[SevenNet-0 (machine-learned potential)] tetragonal MnCo (P4/mmm, no. 123) (remark: not the ground state): average volume per atom = 10.5 Å³ per atom
[r2SCAN] tetragonal AgCdSeF (P4/nmm, no. 129): average volume per atom = 17.7 Å³ per atom